Sc2OsPd [Fm-3m] by r²SCAN+rVV10 => net spin moment 0.00 μ_B/atom
RaGe4O9 [P321] by HSE06 => net spin moment 0.00 μ_B/atom
rocksalt CaS by HSE06+D3 => net spin moment 0.00 μ_B/atom
ZnInPSe [R3m] by r²SCAN => net spin moment 0.00 μ_B/atom
Ba4Nb2WO12 [R3m] by r²SCANh => net spin moment 0.00 μ_B/atom
Er5Ir2O12 [C2/m] by r²SCAN (remark: 4f moments left out; the magnetic order is undecided) => net spin moment 0.16 μ_B/atom
Ag6SiO4(SO4) [I4_1/amd] by r²SCAN => net spin moment 0.00 μ_B/atom
CuCd4Se5 [I-4m2] by r²SCAN (remark: the magnetic order is undecided) => net spin moment 0.00 μ_B/atom
BaTi2O5 [C2] by r²SCAN+rVV10 => net spin moment 0.00 μ_B/atom
Cu2CoSiO5 [C2/m] by r²SCAN+U => net spin moment 0.00 μ_B/atom
Pb2SeS [R-3m] by r²SCAN+rVV10 => net spin moment 0.00 μ_B/atom
HgZrS2 [P-1] by rev-vdW-DF2 => net spin moment 0.00 μ_B/atom
NaLa2TaO6 [P21/c] by r²SCAN => net spin moment 0.00 μ_B/atom
La3Au3Bi4 [I-43d] by r²SCAN+rVV10 => net spin moment 0.00 μ_B/atom
AuGe4 [Ccce] by r²SCAN => net spin moment 0.00 μ_B/atom
SrSnTeO6 [P312] by HSE06 => net spin moment 0.00 μ_B/atom
Ba4Ti11O26 [P1] by r²SCANh => net spin moment 0.00 μ_B/atom
Ga2Se3 [P-3m1] by HSE06+D3 => net spin moment 0.00 μ_B/atom
LiTl5O8 [F-43m] by HSE06 => net spin moment 0.00 μ_B/atom
Sc2V3Si4 [P2_1/c] by r²SCAN => net spin moment 0.00 μ_B/atom
LaBiO2I2 [Pmma] by r²SCAN+D4 => net spin moment 0.00 μ_B/atom
Pb2O(SeO4) [C2/m] by r²SCAN => net spin moment 0.00 μ_B/atom
rutile-type PdF2 [P42/mnm] by r²SCAN => net spin moment 0.00 μ_B/atom
Sc4Ir7Si6 [Im-3m] by r²SCAN => net spin moment 0.00 μ_B/atom
Li4CaGa [Imma] by r²SCAN => net spin moment 0.00 μ_B/atom
Sc2BiTe [Pbcm] by r²SCAN+rVV10 => net spin moment 0.00 μ_B/atom
La4Pt2Bi [Cmcm] by r²SCAN+rVV10 => net spin moment 0.00 μ_B/atom
BaCdBi2 [I4/mmm] by r²SCAN => net spin moment 0.00 μ_B/atom
Y4Ga2O [Cmce] by r²SCAN => net spin moment 0.00 μ_B/atom
Y2InSi2 [P4/mbm] by optB86b-vdW => net spin moment 0.00 μ_B/atom
Rb3Mn2Br7 [I4/mmm] by r²SCAN => net spin moment 0.00 μ_B/atom
Y5Al2O2 [Imma] by GGA-PBEsol => net spin moment 0.00 μ_B/atom